DFT results

Calculations on Rb₂In₂As₂O [#12] with r²SCAN+rVV10, harmonic yield a lowest Γ-point optical phonon frequency (r2SCAN, negative if imaginary) of 64 cm^-1, a r2SCAN frequency of the highest-lying Γ phonon before the LO-TO correction of 591 cm^-1, a min. cell-doubling phonon freq. (r2SCAN, imaginary as negative) of 28 cm^-1, a most negative vibrational frequency with the r2SCAN meta-GGA (0 if all frequencies are real) of 0 cm^-1, a maximum phonon energy ħω_max (r²SCAN) of 661 cm^-1 and a phonon DOS centroid (r2SCAN) of 143 cm^-1.
With r²SCAN, harmonic, we obtain for NbFeB₃ [#63] a lowest Γ-point optical phonon frequency (r2SCAN, negative if imaginary) of 167 cm^-1, a r2SCAN frequency of the highest-lying Γ phonon before the LO-TO correction of 842 cm^-1, a min. cell-doubling phonon freq. (r2SCAN, imaginary as negative) of 85 cm^-1, a most negative vibrational frequency with the r2SCAN meta-GGA (0 if all frequencies are real) of 0 cm^-1, a maximum phonon energy ħω_max (r²SCAN) of 846 cm^-1 and a phonon DOS centroid (r2SCAN) of 455 cm^-1.
With r²SCAN, harmonic, we obtain for delta′-SrSiO₃ a lowest Γ-point optical phonon frequency (r2SCAN, negative if imaginary) of 56 cm^-1, a r2SCAN frequency of the highest-lying Γ phonon before the LO-TO correction of 1069 cm^-1, a min. cell-doubling phonon freq. (r2SCAN, imaginary as negative) of 38 cm^-1, a most negative vibrational frequency with the r2SCAN meta-GGA (0 if all frequencies are real) of 0 cm^-1, a maximum phonon energy ħω_max (r²SCAN) of 1096 cm^-1 and a phonon DOS centroid (r2SCAN) of 433 cm^-1.
Calculations on ordered Mg₀.₅Hg₀.₅O [#166] with r²SCAN, harmonic yield a lowest Γ-point optical phonon frequency (r2SCAN, negative if imaginary) of 135 cm^-1, a r2SCAN frequency of the highest-lying Γ phonon before the LO-TO correction of 682 cm^-1, a min. cell-doubling phonon freq. (r2SCAN, imaginary as negative) of 22 cm^-1, a most negative vibrational frequency with the r2SCAN meta-GGA (0 if all frequencies are real) of 0 cm^-1, a maximum phonon energy ħω_max (r²SCAN) of 754 cm^-1 and a phonon DOS centroid (r2SCAN) of 320 cm^-1.